hexagonal TaN in P-62m, #189, (10-10) facet, half a layer of TaN termination above Ta / DFT (r2SCAN) / vacuum work function 4.35 eV; vs measured: TaN (phase not stated): work function = 4.3 eV (film, approximate, gate metal)